Formula & Space group & Case & Functional & Remark & Result \\
\hline
Pt$_2$NCl & P$\bar{4}$m2 & - & DFT (r2SCAN) & doubtful: it includes the strain energy of another functional's geometry & E$_{form}$ 0.27 eV per atom \\
NiAgCu$_4$Al$_2$ & R3m & uniaxial strain ∥ [11$\bar{2}$0]: +1.6% & DFT-PBEsol & - & average lateral strain -0.622 % \\
NaLaTi2O6 & P4/mmm & +3.38% shear strain between [110] and [001] & DFT-PBEsol & - & mean nearest-neighbour distance 2.072 Å; min. O–1NN distance 1.880 Å; longest O–neighbour distance in the first coordination sphere 2.017 Å \\
Cd$_3$SiTe & Pmmm & - & MACE-MPA-0 (machine-learned potential) & doubtful: it relaxed to a cell whose proportions differ from the given one's by over 8% & compression modulus 36 GPa \\
2H-AgGaO$_2$ & - & - & DFT-PBE & - & ρ$_{calc}$ 6.972 g cm⁻³; mean nearest-neighbour distance 2.047 Å; unit-cell parameter a 3.034 Å; c-axis lattice parameter 12.52 Å; mean distance between the gallium site and the 6 closest atoms 2.023 Å \\
Al$_2$PAs & R3m & - & PBE+D3(BJ) & - & direction-averaged hole mass m$_h$ (harmonic mean) 0.290 m0 \\
Sn$_2$WMoS$_8$ & Pmm2 & - & PBE+D3(BJ) & - & average volume per atom 19.5 Å3/atom \\
AlBN$_2$ & P3m1 & -3% (0001) biaxial strain, out-of-plane dimension fixed & PET-OMAD-S (machine-learned potential) & without LO-TO splitting & highest Γ-point phonon frequency 1189 cm-1 \\